Computed values

formula	symmetry	method	remark	result
Pt (111)–Bi₂O₃ (010) interface	-	r²SCAN+rVV10 with HSE06 band edges	-	n-SBH 1.76 eV
Al₀.₂₅Ga₀.₇₅N–In₀.₂₅Al₀.₁₂₅Ga₀.₆₂₅N heterointerface, pseudomorphic on ZnO(10−10)	-	HSE06 + SOC	this method failed a lab check: barrier for holes	valence band offset ΔEv (positive if lower in In₀.₂₅Al₀.₁₂₅Ga₀.₆₂₅N) -0.234 eV
SrNb₂O₆ (101) [P2₁/c] deposited on Si₃N₄ (11-20) [P6₃/m]	-	r²SCAN+rVV10	-	W_sep 1.25 J/m^2; closest atomic contact across the interface 1.61 Å; interface dipole Δ -0.398 eV
P63/mmc LiNbO2(0001) on Cmcm Ta3N5(001)	-	r²SCAN+rVV10 with HSE06 band edges	-	valence band offset ΔEv (positive if lower in Ta₃N₅) 1.15 eV; conduction band offset ΔEc (positive if lower in Ta₃N₅) 1.28 eV
In0.3125Ga0.6875P/In0.0625Al0.9375As0.5P0.5 on In0.0625Al0.9375As0.5P0.5(001)	-	HSE06 + SOC	-	conduction band offset ΔEc (positive if lower in In₀.₃₁₂₅Ga₀.₆₈₇₅P) -0.329 eV; valence band offset ΔEv (positive if lower in In₀.₀₆₂₅Al₀.₉₃₇₅As₀.₅P₀.₅) 0.269 eV; theoretical band gap Eg of In₀.₃₁₂₅Ga₀.₆₈₇₅P 2.11 eV; theoretical band gap Eg of In₀.₀₆₂₅Al₀.₉₃₇₅As₀.₅P₀.₅ 2.05 eV
Si₂N₂O (110) [Cmc2₁] deposited on SnO₂ (100) [P4₂/mnm]	-	r²SCAN+rVV10	-	W_sep 2.05 J/m^2; closest atomic contact across the interface 1.66 Å; interface dipole Δ -0.450 eV
Im-3m Na(110) on P-3m1 Sc2C(01-11), fit 3	-	r²SCAN+rVV10	-	W_sep 0.828 J/m^2; closest atomic contact across the interface 2.66 Å; contact potential difference Φ(Na) − Φ(Sc₂C) -0.178 eV
LiC (011) [Immm] deposited on Cu₂GeS₃ (010) [Cc]	-	r²SCAN+rVV10	-	W_sep 0.891 J/m^2; closest atomic contact across the interface 1.92 Å; interface dipole Δ -2.59 eV
Pmc21 AlGaN2(010) [wurtzite (10-10)] on R-3c AlF3(01-12)	-	r²SCAN+rVV10 with HSE06 band edges	-	valence band offset ΔEv (positive if lower in AlF₃) 4.39 eV; conduction band offset ΔEc (positive if lower in AlF₃) -1.97 eV
Ba3Bi2TeO9	P-3c1	r2SCAN	-	strain ε at the optimal simple lattice match with Ge(001) 23.4 %
V₂B₃ (010) [Cmcm] deposited on Os (10-10) [P6₃/mmc]	-	r²SCAN+rVV10	-	W_sep 5.80 J/m^2; closest atomic contact across the interface 2.26 Å; contact potential difference Φ(V₂B₃) − Φ(Os) -1.01 eV
GeI₂/In2Se3-oct van der Waals heterostructure	-	r²SCAN+rVV10 with HSE06 band edges	-	conduction band offset ΔEc (positive if lower in In₂Se₃-oct) 1.73 eV